r2SCAN+D3(BJ) gives selenium (Se) (space group Pm-3m, cubic) (remark: doubtful: it includes the strain energy of another functional's geometry) a ΔE (vs. P3121 phase) of 188.3 meV/atom.